Within PBEsol+DMFT, TiFeNiAl [F-43m] is found to have a largest local d moment surviving at long times in the paramagnet of 0.502 Bohr magnetons and an instantaneous d-shell moment (maximum over sites) of 1.721 Bohr magnetons. Within HSE06+BSE, Tl2SnF2Cl4 [C2/m] is found to have a ground-state direct-exciton binding energy of 1.028 eV, an optical gap (lowest bright exciton) of 3.733 eV and a n_BSE(589 nm) of 2.068. Within r²SCAN+D3(BJ), Nb3VTe8 [R-3m] (remark: not the ground state) is found to have a heat of formation of -0.49 eV/atom. A Pb_Mg center in ordered Mg0.25Zn0.75Pd [P4/mmm] (with 12.5% lead) was studied in r2SCAN, where its N(E) within ~0.4 eV of EF equals 0.242 states/eV per atom. The (1 0 0) facet of Mg4RhNi [I422] (12.4 Å slab) was studied in HSE06, where its work function equals 3.42 eV. Within HISS, the (0001) facet of ScTi3In3 [P6_3/m] (11.7 Å slab) (remark: doubtful: it includes the strain energy of another functional's geometry) is found to have a surface formation energy of 1.26 J/m2. Within r2SCAN, the (11-20) facet of Mg2Sc2Pt3 [R-3m] (9.1 Å slab) is found to have a work function of 3.75 eV. The (0 0 1) facet of Au3Cu2 [C2/m] (13.4 Å slab) was studied in r2SCAN, where its surface formation energy equals 1.17 J/m2. Measurements on Cu0.4Au0.6 (alloy) find a mean surface energy of 0.91 J/m² (1123 K). CdO [P6_3mc] was studied in r²SCAN+D3(BJ), where its calculated electronic gap between occupied and empty levels equals 0.104 eV. Within HSE06+D3(BJ), an I_Te center in AuTeH [P-1] (1-in-12 replacement) (remark: doubtful: it includes the strain energy of another functional's geometry) is found to have a ΔE_sub of 0.12 eV. Within r²SCAN+rVV10, KAuTe [P6_3/mmc] is found to have a heat of formation of -0.74 eV/atom. The (11-20) facet of BeZn3Se4 [R3m] (9.7 Å slab) was studied in HISS, where its electron affinity (EA) equals 3.16 eV. A Cl_F center (2-fold site) in PdAgF4 [C2/c] (1-in-16 replacement) was studied in HSE06 (remark: doubtful: the average over energy may be far from the value at the Fermi level itself, and can even change the other way), where its N(E) within ~0.4 eV of EF equals 0.179 states/eV per atom. A Cl_Te center in cinnabar CdTe [P3_121] (1-in-12 replacement) was studied in optB86b-vdW (remark: doubtful: it includes the strain energy of another functional's geometry), where its ΔE_sub equals -0.30 eV. Within r2SCAN, the (101) surface of La9Ga4 [I4/m] (9.3 Å film) is found to have a N(E) within ~0.2 eV of EF of 1.085 states/eV per atom. Within PBEsol, CoNiCu2 [P-6m2] is found to have a heat of formation of 0.09 eV/atom. An Ag_Sn center in NiAs-type PtSn [P6_3/mmc] (1-in-16 replacement) was studied in WC (remark: doubtful: it includes the strain energy of another functional's geometry), where its ΔE_sub equals 1.36 eV. Within HSE06, the (100) surface of Rb2HgGeSe4 [I-4] (3.9 Å film) is found to have an ionisation energy of 5.77 eV. Within PBEsol, TaNiPt [Pmmn] is found to have a heat of formation of -0.54 eV/atom. Within HSE06, a neutral Mo-on-Hf antisite in ScHfMo4 [F-43m] (24-atom cell) is found to have a N(E) within ~0.4 eV of EF of 0.516 states/eV per atom. Within rev-vdW-DF2, AsSeCl [P2_1/m] is found to have a hole conductivity effective mass (directional harmonic mean) of 1.443 m_0, a G_Hill of 13.44 GPa, a Young's modulus (Voigt–Reuss–Hill average) of 34.24 GPa and a Poisson's ratio (Hill) of 0.274. Within r2SCAN, FeCoNi [P4/mmm] is found to have a N(E) within ~0.2 eV of EF of 0.763 states/eV per atom, a DOS spin polarization near EF of -67.20 % and a largest local magnetic moment (spin contribution) of 2.853 Bohr magnetons. Within r2SCAN, a Fe_Mn center in MnSe [I-4m2] (1-in-16 replacement) is found to have a ΔE_sub of 1.41 eV. Within LDA, a Ga_Zn center in ZnInPS [R3m] (1-in-7 replacement) (remark: doubtful: the moment doesn't fit the electron count, so bands are partly filled on this k-mesh) is found to have a net spin magnetic moment per cell of 0.845 Bohr magnetons and a largest local magnetic moment (spin contribution) of 0.257 Bohr magnetons. Within PBEsol, Mg6AgGa [Fmmm] is found to have a theoretical density of 3.298 g cm⁻³, a mean nearest-neighbor separation of 2.934 Å and an average bond length from Ga to its 12 closest atoms of 2.982 Å. Within r2SCAN, the (1 0 0) facet of BaRhPdSb2 [P4/nmm] (4.7 Å slab) is found to have a N(E) within ~0.2 eV of EF of 0.515 states/eV per atom. Within HSE06, a Cu_V center in Mg3V2O8 [Cmce] (1-in-4 replacement) is found to have a unit-cell edge length a of 6.078 Å, a lattice parameter b of 11.50 Å, a lattice constant c of 8.401 Å, an avg. dopant–NN distance (4 neighbors) of 1.868 Å and a relative change in mean atomic volume of 2.659 %. Within SevenNet-l3i5 (machine-learned potential), BaSr3Sb2O [I4mm] (remark: without LO-TO splitting) is found to have an ω_max(Γ) of 275 cm⁻¹. InGaAl4P6 [P1] was studied in PBEsol, where its calculated energy gap equals 1.47 eV. ordered InP0.5As0.5 [Pca2_1] was studied in HSEsol (remark: doubtful: the gap is so narrow that the bands may be crossed or inverted), where its calculated direct gap Eg,dir equals 0.147 eV. Within r2SCAN, the (10-10) surface of Sc3RhPd2Ga3 [P-62m] (6.3 Å film) is found to have a N(E) within ~0.2 eV of EF of 0.789 states/eV per atom. The (1 1 0) facet of MgHN [Ama2] (8.8 Å slab) was studied in mBEEF, where its ionisation energy equals 4.95 eV.